First-principles data

Crystal, Space group, System, Method, Remark, Result
(101) surface of α-cristobalite SiO2 with 4.9 NH2 groups per nm², -, "band of the N-H stretch of weakly hydrogen-bonded NH bonded to two Si (one mode per cell) at the reacting site after the step N-H* + SiMe3(NMe2) → N-SiMe3* + HNMe2, 1.6 nm² per periodic cell", rev-vdW-DF2, such values missed their lab check in r2SCAN+rVV10; one of several forms of this termination; the product may have lower forms, vibrational frequency in the harmonic approximation 3280 1/cm
CH3⁻ + O2 fragmentation channel in DEA to gaseous CH3OO, -, parent molecule: methylperoxyl radical, ωB97M-V//ωB97X-D3(BJ), not checked against measurements, thermochemical threshold Eth(0 K) 1.30 eV
alpha-alumina, R-3c, "(Si_Al–C_O) defect complex, in the q = -1 charge state", r²SCAN, such values missed their lab check, initial-state O 1s core-level binding energy shift relative to the pristine crystal for an atom 3.0 Å from the defect center (higher value of 2 inequivalent site types at that distance) -0.58 eV; initial-state O 1s core-level binding energy shift relative to the pristine crystal for an atom 3.1 Å from the defect center -0.60 eV; initial-state O 1s core-level binding energy shift relative to the pristine crystal for an atom 3.4 Å from the defect center -0.86 eV; initial-state O 1s core-level binding energy shift relative to the pristine crystal for an atom 3.5 Å from the defect center -0.79 eV
amorphous 1:3:2 indium-gallium-zinc oxide, -, "Ga atom (bonded to 5 O at 1.87 to 2.00 Å) (the higher in coupling of 2 such), defect-free, melt-quenched sample 7", HSE06 on r2SCAN geometries, such values missed their lab check; a learned potential made the glass, C_Q(⁷¹Ga) -7.5 MHz
"Gd,F-codoped t-ZrO2 (P42/nmc) with 12.5% Gd on the cation sublattice and 6.25% F on the anion sublattice", -, "zero stress, one Zr28Gd4O60F4 special quasirandom structure (SQS)", LDA, the same calculation in r2SCAN+rVV10 missed its lab check, "direction-averaged clamped-strain static permittivity 36.3; smallest principal component of the clamped static dielectric tensor 23.7; ε2^S (static, ε1^S ≤ ε2^S ≤ ε3^S, principal values) 40.1; largest eigenvalue of the static dielectric tensor at fixed strain 45.0"
"CsCl-type IrAl(110) with 7.9 C atoms/nm², randomly deposited and annealed", -, "2 structures sampled and averaged, surface repeat unit of 101 Å²", r²SCAN, not checked against measurements; a wider cell would probably scatter more, k∥-conserving fraction of electron reflection 0.78; interband reflection probability of electrons 0.12
C2H5/Ru(10-11) adsorption system, -, -, optB88-vdW//rev-vdW-DF2, the same calculation in rev-vdW-DF2 missed its lab check, E_form using CH4 gas and H2 gas as references 0.61 eV
a-In-Zn-O (cation ratio In:Zn = 5:1), -, "O atom (neighbours Zn at 2.06 Å (which has 5 O), In at 2.15 Å (5 O), In at 2.24 Å (6 O), In at 2.40 Å (5 O); 3.84 Å from the defect) at an O vacancy (charge 0; the missing O was bonded to 4 In; nearest metals In at 1.8 Å, In at 2.0 Å, In at 2.8 Å, In at 2.8 Å and In at 3.7 Å)", HSE06 on r2SCAN geometries, such values missed their lab check; a learned potential made the glass; the structure isn't a minimum in HSE06; it may ionize in a larger cell; includes a lasting rearrangement of the glass, C_Q (e²qQ/h) of ¹⁷O 0.60 MHz; quadrupolar asymmetry parameter ηQ 0.85
uncharged aqueous species [CrF5(OH)], -, S = 0 state in an octahedral environment, ωB97M-V/SMD//B3LYP-D4 with no outer waters, -, IAO partial charge of Cr 1.76 e; IAO atomic charge averaged over the F ligands -0.39 e; net IAO charge on coordinated hydroxide 0.17 e; most positive H atomic charge (IAO) 0.500 e
"hydroxylated monoclinic ZrO2(001), with 7.5 bridging OH per nm²", -, "etch step *Zr + *OH + HBr(g) → *Zr-Br + H2O(g) (HBr turning OH into H2O), A_cell = 1.07 nm²", HSE06-D3(BJ)//r2SCAN+rVV10, not checked against measurements, E_ads of the reactant (negative if bound) -0.45 eV; ΔE_rxn with reactants and products at infinite separation 0.00 eV; overall reaction energy at the best site identified (reactants and products both separated) -0.16 eV; ΔE (separated reactants → adsorbed products) -1.18 eV; E_des of the gaseous product 1.18 eV
Si (silicon), -, "H_i, in the q = +1 charge state", PBEsol, "rough, as an atom is too loosely held to be harmonic; rough, as it relaxed to another structure than r2SCAN's; that move may be an artifact of one k-point; rough, as its distortion may be an artifact of one k-point", H self-force constant along the softest principal axis 0.3 eV/Å²; intermediate principal on-site spring constant k_mid of hydrogen 1.9 eV/Å²; on-site spring constant k_max of hydrogen in the direction of greatest stiffness 13.1 eV/Å²
"H transfer to the surface, SiH3OC(CH3)(CHC(CH3)(O))* → SiH2OC(CH3)(CHC(CH3)(O))* + H*, on Si-terminated CoSi2(111)", -, -, harmonic transition-state theory on RPBE//rev-vdW-DF2, "a lower, chelated state may have been missed; the saddle is mainly another motion than the bond's breaking; the reactant is unbound in this method, so this means little", log10 k_fwd (s⁻¹) at 200 °C 8.5; log10 k_fwd (s⁻¹) at 300 °C 9.1; log10 k_fwd (s⁻¹) at 400 °C 9.5
a free-standing (111) film of 2 cation layers cut from polar orthorhombic (Pca21) Hf0.5Zr0.5O2, -, "polar axis c, Hf and Zr in alternate planes, with 4 H2O taken up on each face and 1 × (H⁺ taken off on the positive face and H⁺ added on the negative face) per 45 Å² cell", r2SCAN+rVV10, not checked against measurements, average bond length d_avg of O coordinated to 3 metal atoms at the surface with positive polarization charge 2.13 Å; average q_Bader of O bound to 3 cations (P+ face) -1.31 e; average bond length d_avg of O coordinated to 4 metal atoms at the surface with positive polarization charge 2.17 Å; average q_Bader of O bound to 4 cations (P+ face) -1.33 e; average bond length of OH coordinated to 1 cation on the positively polarized surface 2.11 Å; average net Bader charge of 1-fold cation-coordinated OH at the positive polar surface -0.68 e
"calcium- and zirconium-codoped wurtzite AlN, with 8.33% and 8.33% of cation sites occupied, respectively", -, "(0001) film, +3% biaxial strain, one Al40Ca4Zr4N48 SQS", r²SCAN, the same calculation in r2SCAN+rVV10 missed its lab check, electromechanical coupling coefficient k_t² 19.5 %
a 4-atom Ir cluster on bare ZrN(100), -, "lowest form found, unreacted with the surface", PBEsol, the same calculation in r2SCAN+rVV10 missed its lab check, "Eb = [n E_adatom/slab − E_cluster/slab − (n − 1) E_slab]/n 0.85 eV; single-atom removal energy, referenced to an isolated adatom on the surface 1.55 eV; E_f/atom, referenced to the bulk metal 1.34 eV; E_bind per atom, free-atom reference (positive = stable) 7.04 eV; E_2 + E_2 − EN (adsorbed clusters, N the total number of atoms) 1.52 eV"
CH2OH adsorbed on Mo(110) precovered with 2.7 CH2CHCH2 per nm², -, 1.12 nm² cell, rev-vdW-DF2, this method missed its lab check on clean surfaces, "reaction energy to form it from the gases CH4, H2O and H2 0.86 eV; change in adsorbate binding energy from the clean surface (positive = weakened, negative = strengthened) 0.38 eV"